Simulation summary

We ran DFT-r2SCAN on a Ga atom (bonded to 4 O; 2.32 Å from the defect) at interstitial H (charge -1; as H on metal; nearest metals Ga at 1.6 Å, Ga at 2.3 Å, Ga at 3.0 Å, Ga at 3.1 Å and Ga at 3.2 Å) in a-Ga$_2$O$_3$ (remark: not checked against measurements; a learned potential made the glass; usually not the lowest form at this charge; without the cell's charged background, about 0.2 eV higher per unit of positive charge; with the core hole its sign may differ) and found that its initial-state contribution to the Ga 1s binding energy shift from the average over Ga atoms in the defect-free film is 0.00 eV and its initial-state ΔBE(Ga 1s) vs. the same atom without the defect is 0.57 eV.

When a Ga atom (bonded to 5 O; 3.57 Å from the defect) at an O vacancy (charge +2; the missing O was bonded to 3 Ga; nearest metals Ga at 1.8 Å, Ga at 1.9 Å, Ga at 2.6 Å, Ga at 3.2 Å and Ga at 3.3 Å) in amorphous Ga-Zn oxide (Ga:Zn = 5:1) is calculated with DFT-r2SCAN (remark: not checked against measurements; a learned potential made the glass; includes a lasting rearrangement of the glass; without the cell's charged background, about 0.2 eV higher per unit of positive charge; with the core hole its sign may differ), the initial-state contribution to the Ga 1s binding energy shift from the average over Ga atoms in the defect-free film is -0.03 eV and the initial-state ΔBE(Ga 1s) vs. the same atom without the defect is 0.20 eV.